DFT results

Calculations on the (110) surface plane of Hf7BiSi7BO32 (#111) with r²SCAN+rVV10 yield a VBM depth below vacuum (semi-local functional) of 8.03 eV and a χ (semilocal DFT) of 6.31 eV.

With r²SCAN+rVV10, we obtain for the (010) surface of Na2Bi2Ti3O10 (Pc) (against: CdTe) (remark: a learned potential puts a cut that couldn't be used 0.40 J/m² lower) a VBM depth below vacuum (semi-local functional) of 6.20 eV and a χ (semilocal DFT) of 3.27 eV.

Calculations on the (01-12) surface plane of PrCs2Te2I (#164) (against: GaAs) with r²SCAN+rVV10 (remark: 4f levels left out) yield a VBM depth below vacuum (semi-local functional) of 4.54 eV and a χ (semilocal DFT) of 2.70 eV.

With r²SCAN+rVV10, we obtain for the (0001) surface plane of V4Al3TlO16 (#148) a VBM depth below vacuum (semi-local functional) of 8.72 eV and a χ (semilocal DFT) of 6.21 eV.